{"formula": "InGa2N3", "sg": "Cmc21", "case": "(110) surface, 9.9 Å film", "xc": "DFT (PBEsol)", "mean nearest-neighbour (NN) spacing [Å]": 1.941, "distance between the top and bottom atomic planes of the slab [Å]": 8.277, "shortest interatomic distance [Å]": 1.840}
{"formula": "LiSc", "sg": "P4/nmm", "xc": "DFT (r2SCAN)", "remark": "doubtful: it includes the strain energy of another functional's geometry", "ΔHf [eV/atom]": 0.08}
{"formula": "thortveitite-type indium disilicate", "case": "(110) facet, film thickness 15.6 Å", "xc": "HSE06@PBE", "theoretical band gap Eg [eV]": 4.13}
{"formula": "ordered InTe0.5Se0.5", "case": "(110) film, ~9 Å thick ({100} of the parent cubic lattice), outermost In replaced by La", "xc": "r2SCAN+SOC", "remark": "doubtful: the k-mesh, or the interpolation on it, may be too coarse", "work function Φ [eV]": 3.64}
{"formula": "GeSi3", "sg": "C2/m", "case": "Al substituting for Ge, 1 in 8", "xc": "DFT (PBEsol)", "unit-cell edge length a [Å]": 12.91, "lattice constant b [Å]": 3.884, "lattice parameter c [Å]": 6.748, "average distance from the dopant site to its 4 nearest neighbors [Å]": 2.439, "relative change in volume per atom [%]": 0.382}
{"formula": "In2BrI", "sg": "Amm2", "xc": "r2SCAN+rVV10", "electron effective mass [m_e]": 0.24}
{"formula": "AuGa", "sg": "Pnma", "case": "(100) surface, 6.2 Å film", "xc": "DFT (r2SCAN)", "DOS near EF (about ±0.2 eV) [states/eV per atom]": 0.343}
{"formula": "tetragonal ordered Zr0.5Ti0.5O2", "sg": "I-4m2, no. 119", "case": "(100) facet, film thickness 7.7 Å", "xc": "DFT (r2SCAN)", "ionisation energy [eV]": 7.02}
{"formula": "Ga5AlN6", "sg": "P3m1", "case": "P substituting for N (site 1 of 6), 1 in 24", "xc": "HSE06@PBE", "theoretical maximum bandgap in the neighbourhood of the Fermi energy [eV]": 2.435, "theoretical HOMO-LUMO gap [eV]": 2.435}
{"formula": "indium nitride", "case": "(10-10) facet, film thickness 6.2 Å", "observed": "InN (P63mc): electron affinity = 5.8 eV", "xc": "DFT (r2SCAN)", "electron affinity (EA) [eV]": 4.49}
{"formula": "TiMo", "case": "(010) film, ~12 Å thick ({110} of the parent cubic lattice), outermost Ti replaced by Al", "xc": "DFT (PBE)", "work function Φ [eV]": 4.45}
{"formula": "FeCoAs2", "sg": "Pmn21", "case": "(010) surface, 15.6 Å film", "xc": "PW91", "remark": "doubtful", "theoretical band gap Eg [eV]": 0.00}
{"formula": "face-centered cubic ruthenium", "xc": "DFT (PBEsol)", "DOS near EF (about ±0.4 eV) [states/eV per atom]": 1.077}
{"formula": "Pb2SSe", "sg": "R-3m", "case": "Sb substituting for Pb, 1 in 14", "xc": "DFT (PBE)", "theoretical HOMO-LUMO gap [eV]": 0.000}
{"formula": "tetragonal Fe2NiNO", "sg": "I4mm, no. 107", "case": "(110) facet, film thickness 7.9 Å", "xc": "DFT (LDA)", "net spin moment [μB per atom]": 1.41}
{"formula": "tetragonal SrPbZrHfO6", "sg": "I-4, no. 82", "xc": "mBJ", "remark": "doubtful", "directional harmonic mean hole mass ⟨1/mh*⟩⁻¹ [m_e]": 1.652}
{"formula": "Hg2ZnTeS2", "sg": "Imm2", "case": "(100) surface, 8.6 Å film", "xc": "PET-OMat-S+D3(BJ) (machine-learned potential)", "surface energy per unit area [J/m²]": 0.36}
{"formula": "half-Heusler MgCuSn", "case": "(110) facet, film thickness 8.7 Å", "xc": "DFT (PBEsol)", "mean nearest-neighbour (NN) spacing [Å]": 2.624, "distance between the top and bottom atomic planes of the slab [Å]": 6.637, "shortest interatomic distance [Å]": 2.591}
{"formula": "Ga2PAs", "sg": "R3m", "case": "neutral Ga-on-P antisite (site 2 of 2), 32-atom cell, from the pure elements", "xc": "rSCAN", "remark": "doubtful: it includes the strain energy of another functional's geometry", "formation energy E_f [eV]": 2.50}
{"formula": "IrNiGaBi", "sg": "Pmn21", "xc": "PET-OMat-S (machine-learned potential)", "bulk modulus [GPa]": 121}
{"formula": "triclinic zirconium tetrachloride", "sg": "P-1, no. 2", "case": "selenium on the chlorine site (1-fold site), substituted fraction x = 1/24", "xc": "r2SCAN+D3(BJ)", "theoretical maximum bandgap in the neighbourhood of the Fermi energy [eV]": 1.613, "theoretical HOMO-LUMO gap [eV]": 0.835}
{"formula": "monoclinic ordered InGa0.5Al0.5S3", "sg": "Cm, no. 8", "xc": "DFT (PBEsol)", "mean atomic volume [A^3/atom]": 21.8}
{"formula": "tetragonal ordered Sn0.25Si0.25Ge0.5", "sg": "P-4m2, no. 115", "xc": "DFT (PBE)", "unit-cell edge length a [Å]": 4.162, "lattice parameter c [Å]": 5.935}
{"formula": "trigonal GaAlInP3", "sg": "P3m1, no. 156", "case": "(11-20) facet, film thickness 7.9 Å", "xc": "PBEsol+D3(BJ)", "ionisation energy [eV]": 5.46}
{"formula": "orthorhombic W2MoSi6", "sg": "Immm, no. 71", "case": "(001) facet, film thickness 9.7 Å", "xc": "DFT (PBE)", "DOS near EF (about ±0.2 eV) [states/eV per atom]": 0.513}
{"formula": "cubic perovskite CsCdF3", "sg": "Pm-3m", "case": "Ag substituting for Cd, 1 in 7", "xc": "DFT (PBEsol)", "substitution energy [eV]": 3.41}
{"formula": "CdHgSTe", "sg": "R3m", "xc": "DFT (PBEsol)", "mean atomic volume [A^3/atom]": 29.5}
{"formula": "trigonal SnSi2CGe2", "sg": "P3m1, no. 156", "case": "gallium on the tin site, substituted fraction x = 1/4", "xc": "DFT (PBE)", "theoretical HOMO-LUMO gap [eV]": 0.000}
{"formula": "NiCu2Al", "sg": "F-43m", "case": "(110) surface, 8.1 Å film", "xc": "EAM (force field)", "surface energy per unit area [J/m²]": 1.40}
{"formula": "orthorhombic ordered Mg0.5Zn0.5O", "sg": "Pmn21, no. 31", "case": "nitrogen on the oxygen site (next to 1 Mg and 3 Zn), +1% equibiaxial strain parallel to (001), a {100} plane of the underlying tetragonal lattice, N doping level 25%", "observed": "Mg0.5Zn0.5O (alloy): band gap = 4.5 eV (film, metastable solid solution)", "xc": "hybrid DFT (HSE06)", "theoretical maximum bandgap in the neighbourhood of the Fermi energy [eV]": 1.791, "theoretical HOMO-LUMO gap [eV]": 0.000, "total spin moment per cell [Bohr magnetons]": 0.999, "highest spin moment of any atom [Bohr magnetons]": 0.583}
{"formula": "monoclinic ordered Ge0.1875Si0.8125", "sg": "Cm, no. 8", "case": "phosphorus on the silicon site (site 6 of 13), substituted fraction x = 1/26", "xc": "MACE-MPA-0 (machine-learned potential)", "substitution energy [eV]": -0.01}
{"formula": "zinc-blende tin carbide", "xc": "DFT (PBE)", "unit-cell edge length a [Å]": 5.087}